compound & symmetry & system & theory & remark & result \\
\hline
tetragonal AuAg2In & I-4m2 & - & r2SCAN meta-GGA & - & formation energy -0.1 eV per atom \\
B4NP2As & Cm & Zn substituting for B (next to 3 As and 1 P), 1 in 16 & r2SCAN meta-GGA & - & substitution energy 2.4 eV \\
tetragonal Ti4FeNi & P4/mmm & (101) surface, 11.3 Å film & HSE06 hybrid DFT & doubtful: it includes the strain energy of another functional's geometry & surface energy γ 2.6 J/m² \\
Y3Cu2 & Cmmm & (110) surface, 12.7 Å film & DFT (PBEsol) & - & mean density of states in a window of roughly ±0.2 eV centred on EF 1.091 states/eV per atom \\
rhombohedral NbV3Te8 & R-3m & - & rVV10 & - & lowest q = 0 optical phonon frequency ν_opt (minus sign if imaginary) -73.21 1/cm \\
tetragonal Na3BrI2 & I4/mmm & - & HSE06 hybrid DFT & - & formation energy -1.5 eV per atom \\
Cu4In2SnSb & Pm & - & vdW-DF-cx & - & mean density of states in a window of roughly ±0.4 eV centred on EF 0.335 states/eV per atom \\
tetragonal Zr8Au & I4/mmm & (100) surface, 19.1 Å film & HISS & - & work function Φ 3.4 eV \\
monoclinic Sc2V3O8 & C2/m & - & TM & doubtful: it includes the strain energy of another functional's geometry & formation energy -2.9 eV per atom \\
tetragonal Mg12RhIn3 & P4/mmm & - & r2SCAN meta-GGA & - & formation energy -0.1 eV per atom \\
Ti3AuH3 & Pm-3n & neutral Ti-on-Au antisite, 28-atom cell & r2SCAN meta-GGA & - & mean density of states in a window of roughly ±0.4 eV centred on EF 0.466 states/eV per atom \\
Y6PbGeC2 & Fm-3m & - & SCAN & - & mean density of states in a window of roughly ±0.4 eV centred on EF 0.430 states/eV per atom \\
tetragonal TaNb14Rh & P4/mmm & neutral niobium vacancy (VNb) (site 2 of 5), 32-atom cell & HSE06 hybrid DFT & - & mean density of states in a window of roughly ±0.4 eV centred on EF 0.840 states/eV per atom \\
orthorhombic Hf3Ti2C2N3 & Imm2 & neutral titanium vacancy (VTi) (next to 4 C and 2 N), 50-atom cell & PBEsol+DMFT & - & highest long-lived on-site d-electron moment in the paramagnetic (PM) phase 0.082 μ_B; maximum instantaneous local moment of a d shell 1.455 μ_B \\
monoclinic Sc3GeTe2 & C2/c & substitutional silicon impurity at the germanium site (SiGe), 1 in 6 & HSE06 hybrid DFT & - & mean density of states in a window of roughly ±0.4 eV centred on EF 0.316 states/eV per atom \\
zinc-blende BP & - & (110) surface, 14.4 Å film & r2SCAN meta-GGA & - & ionization energy 5.7 eV \\